Within HSE06, BaZnOTe [P63mc] is found to have a high-frequency dielectric constant of 5.45, a refr. index of 2.33, a refractive index anisotropy (Δn) of 0.367, a below-bandgap Fresnel reflectance of 0.160 and an electronic part of the polarisability (α_el) of 14.4 Å³ per formula unit.
Within HSE06, CuNd2KS4 [Cmcm] is found to have a high-frequency dielectric constant of 5.47, a refr. index of 2.34, a refractive index anisotropy (Δn) of 0.198, a below-bandgap Fresnel reflectance of 0.161 and an electronic part of the polarisability (α_el) of 28.2 Å³ per formula unit.
Ge3O4 [Pbam] was studied in r2SCAN, where its high-frequency dielectric constant equals 5.03, its ionic contribution to the dielectric constant equals 8.98, its refr. index equals 2.24, its refractive index anisotropy (Δn) equals 0.366, its below-bandgap Fresnel reflectance equals 0.147 and its electronic part of the polarisability (α_el) equals 12.4 Å³ per formula unit.
Within HSE06, AgCrF6 [P-1] is found to have a high-frequency dielectric constant of 3.14, a refr. index of 1.77, a refractive index anisotropy (Δn) of 0.221, a below-bandgap Fresnel reflectance of 0.077 and an electronic part of the polarisability (α_el) of 10.2 Å³ per formula unit.